DFT results

When the reaction COH* → OH* + C* on Ru(0001) is calculated with harmonic transition-state theory on optB88-vdW//rev-vdW-DF2 (remark: the same calculation in rev-vdW-DF2 missed its lab check on barriers), the log10 of the rate constant of the forward reaction in s⁻¹ at 200 °C is 0.6, the log10 of the rate constant of the forward reaction in s⁻¹ at 300 °C is 2.7, the log10 of the rate constant of the forward reaction in s⁻¹ at 400 °C is 4.1 and the log10 of the site-normalized backward rate constant in s⁻¹ at unit coverages, 300 °C is 0.7.
When dissociation of adsorbed Mo(cyclo[CCHCHCHCH])(CH2CHCH2)(CO)2 into Mo(CH2CHCH2)(CO)2* and cyclo[CCHCHCHCH]* on Mo(111) is calculated with harmonic transition-state theory on r²SCAN+rVV10//rev-vdW-DF2 (remark: the same calculation in rev-vdW-DF2 missed its lab check on barriers; the saddle has no imaginary mode on a rigid slab; the barrier may be far too high, as the path may not begin at the reactant's lowest pose), the log10 of the rate constant of the forward reaction in s⁻¹ at 200 °C is 7.9, the log10 of the rate constant of the forward reaction in s⁻¹ at 300 °C is 8.8, the log10 of the rate constant of the forward reaction in s⁻¹ at 400 °C is 9.4 and the log10 of the site-normalized backward rate constant in s⁻¹ at unit coverages, 300 °C is -0.6.